According to r²SCAN, an Mo-site Mn substitution at the coincidence interface joining tetragonal MoSi2(110) to O-terminated α-quartz-type SiO2(0001) (interfacial solute density of one atom per 1.59 nm², 9:7 surface cells in coincidence at 19°, SiO2 side strained by 4.4% and 4%) (remark: not checked against measurements; an idealized interface, with no sites tried inside the SiO2; the partner has distorted; the conductor would break within itself first; the fracture surfaces are metastable; the bare oxygen-rich face may have a lower form) has a substitutional-solute segregation energy to the MoSi2 fracture surface from bulk MoSi2 (negative for favorable segregation) of -2.34 eV. At the r²SCAN level, B on the Si site at the coincidence interface between tetragonal MoSi2(110) and N-terminated TaN(0001) in the WC structure (interfacial solute density of one atom per 0.71 nm², 4:9 surface cells in coincidence at 0.1°, TaN side strained by 2.8% and 2.5%) (remark: not checked against measurements; an idealized interface, with no sites tried inside the TaN; the host has moments that may be an artifact; the fracture surfaces are metastable) shows an energy of segregation to the TaN free surface created by fracture, from a substitutional site in bulk MoSi2 (negative if exothermic) of -1.30 eV. At the r²SCAN level, Cu on the Si site at the tetragonal MoSi2(110)‖β-Si3N4(0001) coincidence interface (interfacial solute density of one atom per 0.53 nm², 3:1 surface cells in coincidence at 29.9°, Si3N4 side strained by 3.1% and 2.8%) (remark: not checked against measurements; an idealized interface, with no sites tried inside the Si3N4; the fracture surfaces are metastable) shows a substitutional-solute segregation energy to the MoSi2 fracture surface from bulk MoSi2 (negative for favorable segregation) of -0.78 eV.